Relaxed structures from a DFT study of Zn at the coincidence interface of Mo(110) with TiN(001)

They can include metastable forms and reference structures, such as a clean host or a free molecule. Learned potentials proposed many of the starting structures, and made any amorphous part.

A periodic cell (Mo70N40Ti40Zn), relaxed in r2SCAN with the first 32 atoms held:
151
Lattice="8.1857 0 0 1.819 10.29 0 0 0 22.2019" pbc="T T T"
N 4.09 0.006 18.455
N 6.087 2.063 18.514
N 3.911 8.24 18.514
N 8.182 0.006 18.633
Ti 6.169 0.065 18.627
Ti 4.034 2.012 18.583
Ti 6.021 4.099 18.626
Ti 3.978 6.204 18.626
Ti 5.964 8.291 18.583
Ti 3.829 10.238 18.627
N 2.019 2.012 18.674
Ti 8.172 2.114 18.725
N 4.009 4.093 18.707
N 8.087 4.115 18.713
Ti 1.993 4.153 18.685
N 1.911 6.188 18.713
N 5.989 6.21 18.707
Ti 8.005 6.15 18.685
Ti 1.826 8.189 18.725
N 7.979 8.291 18.674
Mo 4.085 3.926 20.912
Mo 5.914 6.377 20.912
Mo 2.296 1.406 21.02
Mo 7.702 8.897 21.02
Mo 7.676 1.219 21.227
Mo 5.025 1.287 21.184
Mo 6.89 3.856 21.203
Mo 3.109 6.447 21.203
Mo 4.973 9.016 21.184
Mo 2.322 9.084 21.227
Mo 1.296 3.853 21.275
Mo 8.702 6.45 21.275
Mo 4.089 0.007 1.057
Mo 3.176 2.606 1.107
Mo 5.88 2.582 1.093
Mo 2.302 5.147 1.149
Mo 4.999 5.151 1.086
Mo 4.117 7.722 1.094
Mo 6.821 7.697 1.107
Mo 1.369 0.048 1.152
Mo 0.459 2.555 1.167
Mo 7.695 5.158 1.15
Mo 9.538 7.749 1.167
Mo 8.627 10.256 1.153
Mo 2.291 1.289 3.341
Mo 4.994 1.298 3.34
Mo 4.096 3.866 3.344
Mo 6.812 3.872 3.346
Mo 3.183 6.432 3.345
Mo 5.899 6.441 3.345
Mo 5.001 9.007 3.34
Mo 7.705 9.017 3.342
Mo 7.714 1.295 3.354
Mo 1.359 3.863 3.355
Mo 8.636 6.442 3.355
Mo 2.282 9.01 3.354
Mo 5.915 2.593 5.544
Mo 4.079 7.712 5.544
Mo 1.357 0.012 5.559
Mo 4.088 0.008 5.563
Mo 6.817 0.005 5.559
Mo 0.476 2.576 5.558
Mo 3.182 2.592 5.575
Mo 2.269 5.153 5.569
Mo 4.997 5.152 5.586
Mo 7.724 5.153 5.568
Mo 6.812 7.712 5.574
Mo 9.518 7.73 5.558
Mo 5.102 1.441 7.705
Mo 4.89 8.865 7.701
Mo 2.307 1.269 7.785
Mo 7.747 1.281 7.779
Mo 1.362 3.807 7.806
Mo 4.112 3.909 7.824
Mo 6.922 3.912 7.769
Mo 3.073 6.395 7.77
Mo 5.883 6.398 7.826
Mo 8.631 6.5 7.808
Mo 2.247 9.028 7.78
Mo 7.689 9.038 7.785
Zn 4.086 0 9.489
Mo 1.546 -0.001 9.973
Mo 6.626 0.023 9.972
Mo 8.374 2.391 10.01
Mo 1.631 7.906 10.008
Mo 6.407 7.904 10.043
Mo 3.612 2.39 10.057
Mo 5.795 4.071 10.101
Mo 2.105 4.549 10.133
Mo 7.903 5.742 10.131
Mo 4.201 6.222 10.101
Ti 4.091 0.004 12.039
N 2.028 0 12.133
N 6.152 0.011 12.134
Ti 6.086 2.065 12.127
Ti 3.915 8.235 12.124
Ti 8.182 0.006 12.194
Ti 1.971 2.088 12.192
N 4.013 2.068 12.169
N 8.131 2.08 12.21
N 1.869 8.222 12.209
N 5.988 8.231 12.163
Ti 8.029 8.213 12.191
N 1.949 4.149 12.3
N 6.033 4.099 12.263
Ti 8.091 4.108 12.268
Ti 3.99 4.151 12.263
Ti 1.908 6.194 12.265
N 3.968 6.202 12.262
Ti 6.011 6.151 12.259
N 8.052 6.152 12.299
N 4.09 0.005 14.237
Ti 6.135 0.013 14.272
N 8.183 0.006 14.314
N 1.995 2.061 14.334
Ti 4.036 2.051 14.297
N 6.087 2.06 14.284
Ti 8.137 2.066 14.323
Ti 1.862 8.235 14.321
N 3.913 8.242 14.283
Ti 5.962 8.249 14.295
N 8.003 8.24 14.332
Ti 3.863 10.288 14.272
Ti 1.956 4.127 14.39
N 3.997 4.121 14.378
Ti 6.038 4.107 14.362
N 8.089 4.121 14.386
N 1.91 6.181 14.386
Ti 3.96 6.195 14.363
N 6.002 6.18 14.376
Ti 8.043 6.174 14.389
N 2.041 0.005 16.446
Ti 4.089 0.006 16.444
N 6.139 0.008 16.446
Ti 8.183 0.006 16.484
Ti 1.992 2.049 16.51
N 4.043 2.059 16.453
Ti 6.097 2.05 16.462
N 8.141 2.059 16.497
N 1.95 4.119 16.545
Ti 3.994 4.113 16.534
N 6.048 4.122 16.507
Ti 8.097 4.109 16.522
Ti 1.901 6.193 16.523
N 3.95 6.181 16.506
Ti 6.004 6.19 16.535
N 8.049 6.184 16.544
N 1.858 8.244 16.497
N 5.955 8.243 16.452
Ti 3.901 8.251 16.461
Ti 8.007 8.253 16.509

A periodic cell (Mo70N40Ti40Zn), relaxed in r2SCAN with the first 32 atoms held:
151
Lattice="8.1857 0 0 1.819 10.29 0 0 0 22.2019" pbc="T T T"
N 4.09 0.006 18.455
N 6.087 2.063 18.514
N 3.911 8.24 18.514
N 8.182 0.006 18.633
Ti 6.169 0.065 18.627
Ti 4.034 2.012 18.583
Ti 6.021 4.099 18.626
Ti 3.978 6.204 18.626
Ti 5.964 8.291 18.583
Ti 3.829 10.238 18.627
N 2.019 2.012 18.674
Ti 8.172 2.114 18.725
N 4.009 4.093 18.707
N 8.087 4.115 18.713
Ti 1.993 4.153 18.685
N 1.911 6.188 18.713
N 5.989 6.21 18.707
Ti 8.005 6.15 18.685
Ti 1.826 8.189 18.725
N 7.979 8.291 18.674
Mo 4.085 3.926 20.912
Mo 5.914 6.377 20.912
Mo 2.296 1.406 21.02
Mo 7.702 8.897 21.02
Mo 7.676 1.219 21.227
Mo 5.025 1.287 21.184
Mo 6.89 3.856 21.203
Mo 3.109 6.447 21.203
Mo 4.973 9.016 21.184
Mo 2.322 9.084 21.227
Mo 1.296 3.853 21.275
Mo 8.702 6.45 21.275
Mo 3.176 2.577 1.106
Mo 5.881 2.554 1.093
Mo 2.304 5.117 1.146
Mo 4.997 5.122 1.089
Mo 4.119 7.693 1.093
Mo 6.82 7.663 1.099
Mo 5.907 10.27 1.055
Mo 1.365 0.018 1.151
Mo 0.456 2.525 1.163
Mo 7.695 5.128 1.151
Mo 9.542 7.718 1.167
Mo 8.626 10.225 1.15
Mo 2.285 1.238 3.335
Mo 4.994 1.24 3.337
Mo 4.103 3.809 3.345
Mo 3.188 6.378 3.35
Mo 5.901 6.377 3.347
Mo 5.003 8.943 3.327
Mo 2.287 8.953 3.347
Mo 7.71 8.955 3.33
Mo 7.712 1.242 3.356
Mo 1.36 3.807 3.354
Mo 6.811 3.813 3.351
Mo 8.639 6.382 3.355
Mo 3.172 10.21 5.548
Mo 5.89 10.19 5.514
Mo 8.645 10.19 5.544
Mo 0.455 2.495 5.561
Mo 3.17 2.518 5.567
Mo 5.895 2.484 5.565
Mo 2.294 5.059 5.562
Mo 5.007 5.068 5.596
Mo 7.727 5.065 5.554
Mo 4.092 7.64 5.554
Mo 6.808 7.631 5.574
Mo 9.533 7.647 5.552
Mo 4.9 1.055 7.608
Mo 3.133 6.301 7.74
Mo 8.703 6.388 7.744
Mo 2.261 1.186 7.768
Mo 7.729 1.168 7.776
Mo 1.377 3.738 7.802
Mo 4.152 3.776 7.848
Mo 6.913 3.829 7.763
Mo 5.93 6.339 7.838
Mo 4.925 8.838 7.826
Mo 2.265 8.942 7.772
Mo 7.689 8.881 7.792
Zn 5.943 2.159 9.512
Mo 3.407 2.288 9.969
Mo 8.461 2.406 9.993
Mo 3.625 10.117 9.96
Mo 8.425 10.069 9.98
Mo 2.135 4.602 10.097
Mo 7.88 5.961 10.134
Mo 4.101 6.448 10.129
Mo 1.691 7.909 10.053
Mo 6.171 8.264 10.064
Mo 5.829 4.509 10.204
Ti 4.084 0.054 12.035
Ti 8.193 0.046 12.139
N 6.148 0.054 12.135
N 4.008 2.114 12.121
Ti 6.077 2.116 12.076
N 2.033 0.051 12.177
Ti 1.973 2.112 12.197
N 8.132 2.125 12.17
Ti 3.968 4.197 12.233
Ti 8.091 4.169 12.205
N 1.859 8.264 12.242
Ti 3.904 8.306 12.2
N 5.964 8.306 12.227
Ti 7.999 8.256 12.19
N 1.939 4.197 12.275
N 6.018 4.176 12.273
Ti 1.895 6.234 12.303
N 8.034 6.215 12.297
N 3.944 6.26 12.292
Ti 5.996 6.265 12.302
N 4.087 0.048 14.233
Ti 2.038 0.038 14.297
N 8.175 0.046 14.297
Ti 6.133 0.051 14.274
N 1.993 2.098 14.333
Ti 4.036 2.089 14.292
N 6.084 2.096 14.269
Ti 8.128 2.1 14.289
Ti 6.034 4.143 14.346
Ti 1.85 8.278 14.347
N 3.903 8.277 14.325
Ti 5.956 8.296 14.323
N 7.997 8.279 14.344
Ti 1.949 4.159 14.377
N 3.99 4.156 14.364
N 8.083 4.156 14.364
N 1.901 6.216 14.396
Ti 3.951 6.226 14.378
N 5.994 6.214 14.396
Ti 8.036 6.211 14.389
Ti 4.089 0.029 16.443
N 6.136 0.026 16.445
N 4.042 2.076 16.449
N 2.038 0.026 16.455
Ti 8.177 0.029 16.489
Ti 1.986 2.071 16.503
Ti 6.098 2.069 16.466
N 8.137 2.077 16.483
N 1.947 4.136 16.54
Ti 3.994 4.125 16.533
N 6.045 4.136 16.501
Ti 8.094 4.123 16.523
Ti 1.895 6.206 16.522
N 3.947 6.195 16.514
Ti 6.003 6.201 16.537
N 8.046 6.2 16.544
N 1.854 8.263 16.507
Ti 3.895 8.271 16.467
N 5.954 8.26 16.463
Ti 8.007 8.27 16.521

A periodic cell (Mo69N40Ti40Zn), relaxed in r2SCAN with the first 32 atoms held:
150
Lattice="8.1857 0 0 1.819 10.29 0 0 0 22.2019" pbc="T T T"
N 4.09 0.006 18.455
N 6.087 2.063 18.514
N 3.911 8.24 18.514
N 8.182 0.006 18.633
Ti 6.169 0.065 18.627
Ti 4.034 2.012 18.583
Ti 6.021 4.099 18.626
Ti 3.978 6.204 18.626
Ti 5.964 8.291 18.583
Ti 3.829 10.238 18.627
N 2.019 2.012 18.674
Ti 8.172 2.114 18.725
N 4.009 4.093 18.707
N 8.087 4.115 18.713
Ti 1.993 4.153 18.685
N 1.911 6.188 18.713
N 5.989 6.21 18.707
Ti 8.005 6.15 18.685
Ti 1.826 8.189 18.725
N 7.979 8.291 18.674
Mo 4.085 3.926 20.912
Mo 5.914 6.377 20.912
Mo 2.296 1.406 21.02
Mo 7.702 8.897 21.02
Mo 7.676 1.219 21.227
Mo 5.025 1.287 21.184
Mo 6.89 3.856 21.203
Mo 3.109 6.447 21.203
Mo 4.973 9.016 21.184
Mo 2.322 9.084 21.227
Mo 1.296 3.853 21.275
Mo 8.702 6.45 21.275
Mo 4.091 0 1.071
Mo 3.178 2.599 1.119
Mo 5.883 2.574 1.104
Mo 5.004 5.143 1.103
Mo 4.117 7.713 1.104
Mo 6.821 7.689 1.117
Mo 1.372 0.038 1.164
Mo 0.457 2.546 1.177
Mo 2.304 5.136 1.155
Mo 7.699 5.152 1.157
Mo 9.542 7.742 1.177
Mo 8.629 10.247 1.165
Mo 2.288 1.276 3.355
Mo 4.998 1.28 3.359
Mo 7.721 1.278 3.372
Mo 1.372 3.84 3.385
Mo 4.1 3.852 3.363
Mo 6.815 3.851 3.366
Mo 3.191 6.423 3.364
Mo 5.905 6.423 3.369
Mo 8.642 6.421 3.373
Mo 2.278 9 3.387
Mo 5.007 8.992 3.36
Mo 7.715 8.998 3.359
Mo 6.789 0.002 5.613
Mo 3.217 2.538 5.624
Mo 0.473 2.556 5.576
Mo 5.924 2.57 5.569
Mo 2.286 5.128 5.593
Mo 5.005 5.13 5.608
Mo 7.733 5.128 5.589
Mo 4.1 7.692 5.585
Mo 6.817 7.691 5.603
Mo 9.539 7.701 5.581
Mo 3.184 10.269 5.58
Mo 5.894 10.261 5.565
Mo 7.756 1.222 7.803
Mo 2.277 1.27 7.794
Zn 5.029 1.275 7.82
Mo 1.371 3.791 7.819
Mo 6.89 3.819 7.795
Mo 4.123 3.867 7.846
Mo 3.121 6.406 7.776
Mo 5.919 6.386 7.841
Mo 8.663 6.432 7.809
Mo 2.271 9.008 7.791
Mo 7.707 8.966 7.784
Mo 4.972 8.962 7.859
Mo 8.362 10.257 9.944
Mo 3.58 2.248 9.978
Mo 8.322 2.443 9.978
Mo 1.589 7.948 10.02
Mo 6.245 8.261 10.04
Mo 3.625 10.137 9.953
Mo 5.771 4.119 10.094
Mo 2.168 4.533 10.112
Mo 7.797 5.826 10.11
Mo 4.257 6.304 10.086
Ti 4.086 0.027 12.018
N 6.145 0.028 12.131
Ti 8.184 0.02 12.109
Ti 1.978 2.095 12.143
N 4.013 2.075 12.142
Ti 6.074 2.075 12.099
Ti 7.994 8.233 12.143
Ti 3.907 8.264 12.126
N 2.031 0.022 12.158
N 8.13 2.088 12.173
Ti 8.087 4.127 12.191
Ti 3.984 4.154 12.206
Ti 1.893 6.207 12.235
Ti 5.995 6.191 12.224
N 1.852 8.237 12.198
N 5.965 8.269 12.207
N 6.028 4.117 12.257
N 1.944 4.162 12.269
N 3.954 6.223 12.256
N 8.029 6.178 12.277
N 4.086 0.021 14.227
Ti 2.037 0.011 14.265
Ti 6.134 0.026 14.262
N 8.175 0.018 14.281
N 1.994 2.074 14.312
Ti 4.034 2.062 14.275
N 6.086 2.071 14.267
Ti 8.134 2.075 14.284
Ti 6.032 4.115 14.339
Ti 3.956 6.204 14.349
Ti 1.853 8.25 14.303
N 3.903 8.254 14.286
Ti 5.955 8.271 14.297
N 7.998 8.253 14.317
Ti 1.951 4.14 14.357
N 3.991 4.131 14.353
N 8.084 4.132 14.353
N 1.902 6.192 14.363
N 5.994 6.192 14.36
Ti 8.032 6.186 14.365
N 2.038 0.013 16.44
Ti 4.086 0.015 16.439
N 6.137 0.013 16.438
N 4.041 2.066 16.443
N 5.954 8.249 16.449
Ti 8.18 0.015 16.48
Ti 1.986 2.058 16.5
Ti 6.098 2.058 16.454
N 8.137 2.065 16.478
N 1.947 4.124 16.529
Ti 3.991 4.118 16.53
N 6.045 4.127 16.494
Ti 8.096 4.114 16.513
Ti 1.897 6.196 16.505
N 3.948 6.185 16.499
Ti 6.003 6.193 16.531
N 8.046 6.189 16.531
N 1.855 8.251 16.486
Ti 3.896 8.257 16.457
Ti 8.008 8.257 16.51

A periodic cell (Mo69N40Ti40Zn), relaxed in r2SCAN with the first 32 atoms held:
150
Lattice="8.1857 0 0 1.819 10.29 0 0 0 22.2019" pbc="T T T"
N 4.09 0.006 18.455
N 6.087 2.063 18.514
N 3.911 8.24 18.514
N 8.182 0.006 18.633
Ti 6.169 0.065 18.627
Ti 4.034 2.012 18.583
Ti 6.021 4.099 18.626
Ti 3.978 6.204 18.626
Ti 5.964 8.291 18.583
Ti 3.829 10.238 18.627
N 2.019 2.012 18.674
Ti 8.172 2.114 18.725
N 4.009 4.093 18.707
N 8.087 4.115 18.713
Ti 1.993 4.153 18.685
N 1.911 6.188 18.713
N 5.989 6.21 18.707
Ti 8.005 6.15 18.685
Ti 1.826 8.189 18.725
N 7.979 8.291 18.674
Mo 4.085 3.926 20.912
Mo 5.914 6.377 20.912
Mo 2.296 1.406 21.02
Mo 7.702 8.897 21.02
Mo 7.676 1.219 21.227
Mo 5.025 1.287 21.184
Mo 6.89 3.856 21.203
Mo 3.109 6.447 21.203
Mo 4.973 9.016 21.184
Mo 2.322 9.084 21.227
Mo 1.296 3.853 21.275
Mo 8.702 6.45 21.275
Mo 4.096 0.009 1.07
Mo 3.181 2.608 1.117
Mo 5.883 2.584 1.103
Mo 5.004 5.155 1.098
Mo 4.122 7.727 1.103
Mo 6.824 7.701 1.118
Mo 1.374 0.049 1.165
Mo 0.463 2.558 1.178
Mo 2.309 5.152 1.155
Mo 7.699 5.162 1.155
Mo 9.544 7.753 1.179
Mo 8.634 10.26 1.163
Mo 2.301 1.294 3.358
Mo 5.005 1.303 3.361
Mo 7.726 1.302 3.372
Mo 1.367 3.87 3.372
Mo 4.105 3.87 3.359
Mo 6.815 3.876 3.363
Mo 3.2 6.441 3.364
Mo 8.646 6.45 3.368
Mo 5.908 6.451 3.364
Mo 2.294 9.017 3.376
Mo 5.013 9.016 3.368
Mo 7.718 9.022 3.365
Mo 1.379 0.024 5.593
Mo 4.1 0.009 5.599
Mo 6.822 0.015 5.592
Mo 0.471 2.585 5.568
Mo 3.202 2.597 5.602
Mo 5.914 2.589 5.579
Mo 2.291 5.168 5.577
Mo 5.012 5.17 5.608
Mo 7.729 5.163 5.58
Mo 4.12 7.747 5.602
Mo 6.83 7.726 5.612
Mo 9.552 7.734 5.579
Mo 2.307 1.31 7.792
Mo 7.746 1.287 7.806
Mo 1.354 3.843 7.794
Mo 4.102 3.898 7.839
Mo 6.904 3.903 7.77
Mo 3.127 6.43 7.778
Mo 8.681 6.477 7.798
Mo 7.743 9.002 7.799
Mo 2.285 9.051 7.801
Mo 5.052 1.369 7.853
Mo 5.908 6.421 7.866
Mo 4.972 9.021 7.857
Mo 6.429 0.157 9.917
Mo 3.74 2.03 10.043
Mo 8.368 2.417 9.999
Mo 1.729 7.872 10.003
Zn 6.298 8.137 9.989
Mo 3.477 10.281 9.971
Mo 5.743 4.039 10.083
Mo 2.211 4.491 10.098
Mo 7.882 5.735 10.072
Mo 4.208 6.199 10.109
Ti 5.906 10.277 12.045
Ti 6.082 2.048 12.118
Ti 1.991 2.082 12.139
Ti 7.979 8.218 12.144
N 3.835 10.279 12.128
N 7.954 10.284 12.125
Ti 9.979 10.286 12.116
N 4.023 2.039 12.202
N 8.137 2.074 12.192
Ti 3.996 4.119 12.219
Ti 8.089 4.111 12.205
Ti 1.893 6.186 12.209
Ti 6.01 6.176 12.216
N 8.036 6.158 12.234
N 1.845 8.222 12.183
Ti 3.918 8.232 12.166
N 5.955 8.24 12.204
N 1.958 4.137 12.27
N 6.033 4.092 12.251
N 3.958 6.189 12.26
N 4.086 0.001 14.231
Ti 3.856 10.287 14.25
Ti 6.131 0.003 14.257
N 8.179 0 14.282
Ti 4.036 2.042 14.295
N 1.991 2.057 14.314
N 6.087 2.052 14.278
Ti 8.137 2.06 14.305
Ti 6.036 4.102 14.34
Ti 3.958 6.187 14.339
Ti 8.035 6.175 14.34
Ti 1.852 8.235 14.29
N 3.899 8.238 14.288
Ti 5.953 8.242 14.329
N 8.001 8.235 14.308
Ti 1.956 4.12 14.359
N 3.995 4.116 14.36
N 8.087 4.118 14.353
N 1.903 6.176 14.355
N 5.996 6.173 14.354
N 2.037 0.006 16.44
Ti 4.086 0.005 16.439
N 6.138 0.003 16.438
N 4.041 2.058 16.448
Ti 8.18 0.004 16.484
Ti 6.099 2.048 16.456
Ti 1.986 2.053 16.506
N 8.138 2.055 16.484
N 1.947 4.117 16.529
Ti 3.991 4.112 16.533
N 6.047 4.119 16.497
Ti 8.097 4.107 16.509
Ti 1.896 6.188 16.512
N 3.949 6.177 16.496
Ti 6.005 6.184 16.53
N 8.047 6.181 16.523
N 1.855 8.241 16.482
Ti 3.896 8.247 16.451
N 5.955 8.239 16.462
Ti 8.009 8.248 16.506

A periodic cell (Mo69N40Ti40Zn), relaxed in r2SCAN with the first 32 atoms held:
150
Lattice="8.1857 0 0 1.819 10.29 0 0 0 22.2019" pbc="T T T"
N 4.09 0.006 18.455
N 6.087 2.063 18.514
N 3.911 8.24 18.514
N 8.182 0.006 18.633
Ti 6.169 0.065 18.627
Ti 4.034 2.012 18.583
Ti 6.021 4.099 18.626
Ti 3.978 6.204 18.626
Ti 5.964 8.291 18.583
Ti 3.829 10.238 18.627
N 2.019 2.012 18.674
Ti 8.172 2.114 18.725
N 4.009 4.093 18.707
N 8.087 4.115 18.713
Ti 1.993 4.153 18.685
N 1.911 6.188 18.713
N 5.989 6.21 18.707
Ti 8.005 6.15 18.685
Ti 1.826 8.189 18.725
N 7.979 8.291 18.674
Mo 4.085 3.926 20.912
Mo 5.914 6.377 20.912
Mo 2.296 1.406 21.02
Mo 7.702 8.897 21.02
Mo 7.676 1.219 21.227
Mo 5.025 1.287 21.184
Mo 6.89 3.856 21.203
Mo 3.109 6.447 21.203
Mo 4.973 9.016 21.184
Mo 2.322 9.084 21.227
Mo 1.296 3.853 21.275
Mo 8.702 6.45 21.275
Mo 4.089 0.006 1.07
Mo 3.176 2.605 1.115
Mo 5.879 2.581 1.101
Mo 4.999 5.151 1.1
Mo 4.118 7.722 1.099
Mo 6.821 7.697 1.116
Mo 1.369 0.046 1.165
Mo 0.457 2.554 1.175
Mo 2.302 5.147 1.156
Mo 7.694 5.159 1.154
Mo 9.54 7.75 1.175
Mo 8.627 10.256 1.158
Mo 2.287 1.289 3.357
Mo 4.992 1.293 3.358
Mo 7.713 1.293 3.375
Mo 1.358 3.861 3.367
Mo 4.099 3.865 3.361
Mo 6.808 3.869 3.367
Mo 3.184 6.439 3.366
Mo 5.899 6.441 3.36
Mo 8.633 6.442 3.373
Mo 2.281 9.01 3.369
Mo 5.002 9.008 3.361
Mo 7.711 9.014 3.362
Mo 1.364 0.002 5.595
Mo 4.091 0.004 5.576
Mo 6.811 0.001 5.596
Mo 0.458 2.568 5.573
Mo 3.181 2.584 5.599
Mo 5.902 2.58 5.585
Mo 2.272 5.15 5.569
Mo 4.998 5.156 5.607
Mo 7.718 5.15 5.583
Mo 4.092 7.724 5.585
Mo 6.797 7.72 5.606
Mo 9.529 7.728 5.584
Mo 2.29 1.29 7.794
Mo 5.03 1.334 7.848
Mo 7.729 1.259 7.807
Mo 1.329 3.819 7.79
Mo 6.866 3.848 7.78
Mo 4.07 3.897 7.813
Mo 3.081 6.413 7.765
Mo 8.653 6.474 7.773
Mo 2.264 9.032 7.831
Mo 7.702 9.002 7.797
Mo 5.899 6.405 7.865
Mo 4.965 8.979 7.862
Mo 6.392 0.147 9.955
Mo 3.743 2.035 10.033
Mo 8.366 2.425 9.998
Zn 7.785 5.61 9.97
Mo 1.619 7.846 9.98
Mo 6.28 8.179 9.995
Mo 3.586 10.147 9.961
Mo 5.646 3.975 10.069
Mo 2.205 4.509 10.082
Mo 4.216 6.272 10.077
Ti 5.919 10.284 12.025
Ti 8.182 0.005 12.088
Ti 1.994 2.089 12.127
Ti 6.099 2.066 12.114
Ti 3.915 8.237 12.113
N 2.033 0.001 12.159
N 6.15 0.013 12.161
N 4.028 2.045 12.207
N 8.149 2.09 12.185
Ti 3.994 4.139 12.201
N 6.035 4.103 12.235
Ti 8.093 4.153 12.208
Ti 6.047 6.149 12.198
Ti 1.891 6.194 12.208
N 1.856 8.23 12.184
N 5.979 8.239 12.18
Ti 8.011 8.221 12.171
N 1.961 4.148 12.255
N 3.978 6.201 12.252
N 8.048 6.177 12.343
N 4.091 0.003 14.234
Ti 2.042 0 14.26
Ti 6.141 0.014 14.27
N 8.184 0.008 14.275
Ti 4.039 2.046 14.291
N 1.995 2.064 14.31
N 6.093 2.063 14.277
Ti 8.145 2.063 14.295
Ti 1.958 4.129 14.349
N 3.999 4.121 14.348
Ti 6.04 4.112 14.332
Ti 3.961 6.194 14.339
Ti 1.862 8.242 14.307
N 3.912 8.241 14.276
Ti 5.959 8.246 14.286
N 8.005 8.244 14.324
N 8.092 4.116 14.351
N 1.912 6.183 14.361
N 6.001 6.181 14.354
Ti 8.044 6.181 14.408
N 2.041 0.007 16.439
Ti 4.089 0.009 16.441
N 6.14 0.009 16.44
N 4.044 2.061 16.448
N 5.955 8.243 16.448
Ti 8.184 0.008 16.484
Ti 1.989 2.053 16.507
Ti 6.1 2.054 16.457
N 8.141 2.058 16.481
N 1.95 4.117 16.525
Ti 3.993 4.115 16.532
N 6.048 4.123 16.493
Ti 8.1 4.108 16.51
Ti 1.902 6.192 16.513
N 3.951 6.18 16.496
Ti 6.003 6.187 16.535
N 1.86 8.245 16.487
Ti 3.899 8.251 16.455
Ti 8.012 8.25 16.501
N 8.049 6.183 16.553

A periodic cell (Mo69N40Ti40Zn), relaxed in r2SCAN with the first 32 atoms held:
150
Lattice="8.1857 0 0 1.819 10.29 0 0 0 22.2019" pbc="T T T"
N 4.09 0.006 18.455
N 6.087 2.063 18.514
N 3.911 8.24 18.514
N 8.182 0.006 18.633
Ti 6.169 0.065 18.627
Ti 4.034 2.012 18.583
Ti 6.021 4.099 18.626
Ti 3.978 6.204 18.626
Ti 5.964 8.291 18.583
Ti 3.829 10.238 18.627
N 2.019 2.012 18.674
Ti 8.172 2.114 18.725
N 4.009 4.093 18.707
N 8.087 4.115 18.713
Ti 1.993 4.153 18.685
N 1.911 6.188 18.713
N 5.989 6.21 18.707
Ti 8.005 6.15 18.685
Ti 1.826 8.189 18.725
N 7.979 8.291 18.674
Mo 4.085 3.926 20.912
Mo 5.914 6.377 20.912
Mo 2.296 1.406 21.02
Mo 7.702 8.897 21.02
Mo 7.676 1.219 21.227
Mo 5.025 1.287 21.184
Mo 6.89 3.856 21.203
Mo 3.109 6.447 21.203
Mo 4.973 9.016 21.184
Mo 2.322 9.084 21.227
Mo 1.296 3.853 21.275
Mo 8.702 6.45 21.275
Mo 3.181 2.595 1.117
Mo 5.885 2.572 1.105
Mo 5.004 5.141 1.101
Mo 4.121 7.716 1.1
Mo 6.824 7.689 1.115
Mo 5.912 10.289 1.072
Mo 1.372 0.038 1.165
Mo 0.462 2.544 1.176
Mo 2.307 5.135 1.155
Mo 7.7 5.148 1.156
Mo 9.543 7.741 1.175
Mo 8.631 10.247 1.163
Mo 2.295 1.274 3.36
Mo 5.002 1.28 3.365
Mo 7.722 1.279 3.381
Mo 1.373 3.846 3.37
Mo 4.109 3.845 3.363
Mo 6.821 3.848 3.366
Mo 3.196 6.42 3.361
Mo 5.907 6.42 3.356
Mo 8.642 6.425 3.367
Mo 2.289 8.995 3.374
Mo 5.016 8.99 3.359
Mo 7.718 9.002 3.361
Mo 0.472 2.547 5.579
Mo 5.909 2.545 5.605
Mo 3.206 2.557 5.616
Mo 2.284 5.128 5.573
Mo 5.014 5.13 5.6
Mo 7.732 5.125 5.582
Mo 1.364 7.702 5.572
Mo 4.107 7.701 5.577
Mo 6.823 7.694 5.593
Mo 3.203 10.268 5.587
Mo 5.924 10.282 5.59
Mo 8.638 10.267 5.6
Mo 7.768 1.238 7.788
Mo 2.305 1.261 7.792
Mo 1.368 3.807 7.811
Mo 6.905 3.85 7.792
Mo 4.113 3.873 7.829
Mo 3.127 6.402 7.769
Mo 5.925 6.377 7.838
Mo 8.678 6.446 7.8
Mo 4.983 8.927 7.838
Mo 2.296 9.001 7.796
Mo 7.726 8.965 7.775
Mo 5.022 1.323 7.922
Zn 6.504 0.06 9.937
Mo 3.619 2.151 10.031
Mo 8.368 2.461 9.958
Mo 1.665 7.843 9.995
Mo 6.246 8.274 10.032
Mo 3.661 10.152 9.967
Mo 5.737 4.079 10.094
Mo 2.167 4.562 10.077
Mo 7.771 5.849 10.101
Mo 4.284 6.32 10.065
Ti 4.08 0.017 12.092
Ti 8.155 0.021 12.136
Ti 1.964 2.091 12.138
Ti 6.081 2.059 12.117
N 8.125 2.085 12.145
Ti 7.995 8.243 12.137
Ti 3.895 8.261 12.135
N 2.011 0.017 12.167
N 6.13 0.028 12.183
N 4.008 2.064 12.157
N 6.022 4.111 12.248
Ti 8.084 4.128 12.188
Ti 3.977 4.159 12.211
Ti 1.886 6.206 12.196
Ti 5.995 6.194 12.207
N 1.841 8.241 12.175
N 5.959 8.263 12.206
N 1.942 4.16 12.259
N 3.952 6.219 12.253
N 8.025 6.178 12.272
N 4.078 0.018 14.244
Ti 2.03 0.012 14.272
Ti 6.13 0.019 14.32
N 8.176 0.017 14.281
N 1.987 2.073 14.312
Ti 4.035 2.062 14.268
N 6.083 2.073 14.271
Ti 8.127 2.075 14.276
Ti 6.028 4.118 14.336
N 8.081 4.131 14.347
Ti 3.951 6.203 14.347
N 7.993 8.248 14.316
Ti 1.846 8.252 14.287
N 3.898 8.253 14.286
Ti 5.953 8.264 14.294
Ti 1.95 4.137 14.36
N 3.989 4.131 14.352
N 1.898 6.192 14.352
N 5.992 6.19 14.357
Ti 8.031 6.184 14.36
N 2.036 0.013 16.444
Ti 4.086 0.014 16.435
N 4.036 2.069 16.446
N 6.136 0.012 16.461
Ti 8.178 0.013 16.478
Ti 1.984 2.062 16.508
Ti 6.096 2.06 16.456
N 8.137 2.065 16.477
N 1.944 4.124 16.527
Ti 3.989 4.121 16.524
N 6.044 4.128 16.493
Ti 8.095 4.114 16.505
Ti 1.894 6.194 16.513
N 3.946 6.185 16.497
Ti 6.002 6.191 16.534
N 8.045 6.188 16.53
N 1.854 8.248 16.481
N 5.951 8.246 16.451
Ti 3.891 8.253 16.458
Ti 8.008 8.254 16.509
